Formula; Symmetry; Theory; m*_DOS,e [m_e]; Hole DOS mass [m_e]; Average hole effective mass [m_e]; Closest approach in energy of the next band to the lowest conduction band in the vicinity of the CBM [eV]; Smallest principal value of the conduction-band effective mass tensor [m_e]; Effective electron mass mn* in the direction of largest mass [m_e]
BaSr2Nb2O8; R-3m, no. 166; a calculation of effective masses (r2SCAN on HSE06's structure, without spin-orbit coupling); 0.48; 4.39; 2.14; 0.35; 0.41; 0.70